## amorphous Si3N4 with 4.3 NH2 and 4.3 NH per nm², band of the antisymmetric N-H stretch of weakly hydrogen-bonded NH2 bonded to Si (mixed with the symmetric N-H stretch of hydrogen-bonded NH2 bonded to Si; one mode per cell) at the reacting site before the step N-H* + HfCl4 → N-HfCl3* + HCl, 1.2 nm² cell
rev-vdW-DF2 results
remark: one small patch, and a learned potential made the glass
mean internuclear distance r of the bonds taking part in the stretch: 1.026 Å

## α-cristobalite SiO2(101) with 4.9 single silanols per nm², band of the O-H stretch of hydrogen-bonded OH bonded to Si (one mode per cell) at the reacting site before the step O-HfCl3* + HCOOH → O-HfCl2(O2CH)* + HCl (earlier: HfCl4 binds at O-H and loses Cl as HCl), 1.6 nm² cell
rev-vdW-DF2 results
mean internuclear distance r of the bonds taking part in the stretch: 0.981 Å

## amorphous InGaZnO4 with 6.9 OH/nm², band of the Ga-O stretch of O bonded to Ga and Si (one mode per cell) at the reacting site before the step O-SiH2(NHtBu)* + H2O → O-SiH2(OH)* + tBuNH2 (earlier: SiH2(NHtBu)2 binds at O-H and loses NHtBu as tBuNH2), supercell cross-section 1.2 nm²
r2SCAN+rVV10 results
remark: one small patch, and a learned potential made the glass
mean internuclear distance r of the bonds taking part in the stretch: 1.795 Å
Cartesian harmonic force constant k coupling the two atoms along their bond: 17.7 eV/Å²
relative weight of the specified vibration in the band: 60 %

## bare Mo(110), band of the symmetric Mo-C stretch of CH bonded to two C and Mo (one mode per cell) at the reacting site after the step aniline → NHPh* + H* (aniline dissociates at a bond to H), 1.1 nm² cell
r2SCAN+rVV10 results
remark: the product may have lower forms
mean internuclear distance r of the bonds taking part in the stretch: 2.347 Å
Cartesian harmonic force constant k coupling the two atoms along their bond: 4.5 eV/Å²
relative weight of the specified vibration in the band: 60 %

## otherwise hydrogen-saturated 2×1 silicon (001) surface, band of the antisymmetric Si-H stretch of SiH3 bonded to C (mixed with the antisymmetric Si-H stretch of SiH3 bonded to Si; one mode per cell) at the reacting site after the step Si2H6(g) → SiH3* + SiH3* (at the two atoms of one dimer (bare Si and bare C)), supercell cross-section 2.4 nm²
GGA-PBEsol results
remark: the product may have lower forms
mean internuclear distance r of the bonds taking part in the stretch: 1.500 Å

## Ir(111) covered by a quarter monolayer of fcc-hollow O in a (2×2) structure, band of the C-H stretch of CH bonded to two C and Ru (5 modes per cell) at the reacting site after the step RuCp2 → Ru(C5H5)* + C5H5*, supercell cross-section 1.0 nm²
GGA-PBEsol results
remark: the product may have lower forms
mean internuclear distance r of the bonds taking part in the stretch: 1.091 Å

## clean GaN(10-10) slab, band of the antisymmetric C-H stretch of CH3 bonded to Si (the highest in wavenumber of 3 such; 2 modes per cell) at the reacting site after the step SiMe3(NMe2) → SiMe3* + NMe2*, supercell cross-section 1.0 nm²
GGA-PBEsol results
remark: the product may have lower forms
mean internuclear distance r of the bonds taking part in the stretch: 1.100 Å

## hydroxylated monoclinic HfO2(-111) slab carrying 2.3 bridging and 2.3 terminal OH groups per square nanometer, band of the O-H stretch of hydrogen-bonded OH bonded to two Hf (2 modes per cell) at the reacting site before the step O-H* + SiCl4 → O-SiCl3* + HCl, supercell cross-section 1.3 nm²
GGA-PBEsol results
mean internuclear distance r of the bonds taking part in the stretch: 1.030 Å

## bare Ru(0001), band of the symmetric Ru-N stretch of N bonded to two C and two Ru (mixed with the motion of the slab's own bonds; one mode per cell) at the reacting site before the step NMe2* → MeN=CH2* + H* (earlier: NMe2 is adsorbed alone), 1.0 nm² cell
r2SCAN+rVV10 results
mean internuclear distance r of the bonds taking part in the stretch: 2.136 Å
Cartesian harmonic force constant k coupling the two atoms along their bond: 5.3 eV/Å²
relative weight of the specified vibration in the band: 41 %

## pristine Rh(111) slab, band of the antisymmetric C-H stretch of CH3 bonded to two Rh (one mode per cell) at the reacting site after the step OMe* → O* + CH3* (earlier: OMe is adsorbed alone), supercell cross-section 1.0 nm²
GGA-PBEsol results
remark: the product may have lower forms
mean internuclear distance r of the bonds taking part in the stretch: 1.106 Å

## zinc-blende ZnS(110) with 1 ML of H2S (one per surface Zn), one-third dissociated into SH and H, band of the free S-H stretch of hydrogen-bonded SH2 bonded to Zn (one mode per cell) at the reacting site before the step S-H* + HfCl4 → S-HfCl3* + HCl, supercell cross-section 1.2 nm²
GGA-PBEsol results
mean internuclear distance r of the bonds taking part in the stretch: 1.360 Å

## pristine W(110) slab, band of the antisymmetric Mo-Cl stretch of Cl bonded to Mo and W (one mode per cell) at the reacting site after the step MoCl5 → MoCl4* + Cl*, supercell cross-section 1.1 nm²
r2SCAN+rVV10 results
remark: the product may have lower forms
mean internuclear distance r of the bonds taking part in the stretch: 2.439 Å
Cartesian harmonic force constant k coupling the two atoms along their bond: 6.1 eV/Å²